First-principles data

ordered Cd0.2Hg0.8Se0.6Te0.4 (Imm2, no. 44), +1.6% (001) biaxial strain; PBEsol (remark: without LO-TO splitting); top zone-centre optical mode: 167 cm-1
ordered AlP0.6Sb0.4 (R3m, no. 160); r²SCAN (remark: without LO-TO splitting); top zone-centre optical mode: 451 cm-1
LaAu4In (F-43m, no. 216); PBEsol (remark: without LO-TO splitting); top zone-centre optical mode: 197 cm-1
YInSc2Te2 (P4mm, no. 99), under biaxial strain of +1.6% in the (001) plane, other dimensions fixed; PET-OMat-S (machine-learned potential) (remark: without LO-TO splitting); top zone-centre optical mode: 232 cm-1
tetragonal silver cadmium iodide (I-42m, no. 121), -2.4% (100) biaxial strain; HISS (remark: without LO-TO splitting); top zone-centre optical mode: 148 cm-1
Ir5Pt3 (P4/mmm, no. 123), at 7.5 GPa; PBEsol (remark: without LO-TO splitting); top zone-centre optical mode: 211 cm-1
Ir4Cu3 (R3), at 5 GPa; r²SCAN (remark: without LO-TO splitting); top zone-centre optical mode: 230 cm-1
VRh (P2/m, no. 10); PBEsol (remark: without LO-TO splitting); top zone-centre optical mode: 296 cm-1
Na2TlCl3 (Immm, no. 71); HSE06 (remark: without LO-TO splitting); top zone-centre optical mode: 170 cm-1
CaMg2H6 (P4/mmm, no. 123), +0.8% (110) biaxial strain; r²SCAN (remark: without LO-TO splitting); top zone-centre optical mode: 1729 cm-1
ZrTaSi (I4/mmm, no. 139); HSE12 (remark: without LO-TO splitting); top zone-centre optical mode: 361 cm-1
InB3As4 (R3m, no. 160), at 10 GPa; PBEsol (remark: without LO-TO splitting); top zone-centre optical mode: 738 cm-1
ordered GaP0.2As0.8 (I-4, no. 82); PET-OMAD-S (machine-learned potential) (remark: without LO-TO splitting); top zone-centre optical mode: 344 cm-1
TiCoAl5 (P4/mmm, no. 123); EAM (force field) (remark: doubtful: it relaxed to a cell whose proportions differ from the given one's by over 8%; without LO-TO splitting); top zone-centre optical mode: 301 cm-1
CaPtO3 (Cmcm, no. 63); r²SCAN (remark: without LO-TO splitting); top zone-centre optical mode: 670 cm-1
niobium trialuminide (NbAl3) (Pm-3m, no. 221); PBEsol (remark: without LO-TO splitting); top zone-centre optical mode: 345 cm-1
MnCo2In (Fm-3m, no. 225); r²SCAN (remark: doubtful: the cells may be in different spin or electronic states, so their differences needn't come from the stated change; without LO-TO splitting); top zone-centre optical mode: 247 cm-1
GaAl3N3Sb (Cm, no. 8); PBEsol (remark: without LO-TO splitting); top zone-centre optical mode: 831 cm-1
NaLi2BN2 (I4/mmm); PBEsol (remark: doubtful; without LO-TO splitting); top zone-centre optical mode: 1714 cm-1
Fe4Ir (I4/m, no. 87), uniaxial [110] strain of +2%; SevenNet-0 (machine-learned potential) (remark: without LO-TO splitting); top zone-centre optical mode: 304 cm-1
delta-AuSn (P63/mmc), +1% uniaxial strain along [1-100]; HSE06 (remark: doubtful: the k-mesh, or the interpolation on it, may be too coarse; without LO-TO splitting); top zone-centre optical mode: 154 cm-1
Sr2Sb2O2S3 (C2/m), +2.4% biaxial strain in the (001) plane, other dimensions held; r²SCAN (remark: without LO-TO splitting); top zone-centre optical mode: 641 cm-1
Ti2VSi2 (P4/mbm, no. 127), +1% [110] uniaxial strain, lateral dimensions fixed; MACE-MPA-0 (machine-learned potential) (remark: without LO-TO splitting); top zone-centre optical mode: 412 cm-1
RaCaSe2 (R-3m), on the lattice of RaPbSe2; PBEsol (remark: without LO-TO splitting); top zone-centre optical mode: 184 cm-1